First-principles data

Task: estimate the rev-vdW-DF2 result for Pb₂SeSnTe₂ in P3m1, no. 156.
Answer: ρ_calc 7.500 g cm⁻³, average distance from each atom to its closest neighbor 3.143 Å, length of lattice vector a 4.489 Å, c lattice constant 11.00 Å and mean first-shell distance at the Pb site 3.194 Å